Simulation summary

Q: What does r2SCAN + defect scattering theory give for the Clᵢ defect in Al₆Re (Cmcm) (remark: not checked against measurements; only the initial slope, as a whole at.% may add far less; a host atom left its site as it relaxed)?
A: The residual resistivity in the dilute limit (averaged over directions) is 44.1 μΩ cm per at.%, the residual resistivity in the dilute limit (along a) is 74.3 μΩ cm per at.%, the residual resistivity in the dilute limit (along b) is 30.7 μΩ cm per at.% and the residual resistivity in the dilute limit (along c) is 27.4 μΩ cm per at.%.